Mg3CdTe4 (P-43m), Si on Mg's site, an ordered alloy, with the pure elements as reservoirs by rev-vdW-DF2 with HSE06 band edges (remark: not checked against measurements) → formation energy with the Fermi level at midgap 3.18 eV, equilibrium charge state for a mid-gap Fermi level 1 e
Ta_3 adsorbed on TMS-functionalized α-cristobalite SiO2(101) (2.4 O-TMS and 2.4 OH groups per nm²), non-reacted adsorption configuration by rev-vdW-DF2 (remark: the same calculation in r2SCAN+rVV10 missed its lab check; may include a change of the surface itself; an atom lies within the surface; rests on an intact structure that is metastable against reacting with the surface; the flat form may be barely stable, or a saddle; the flat form isn't level) → ΔE(upright or heaped − flat-lying) -0.27 eV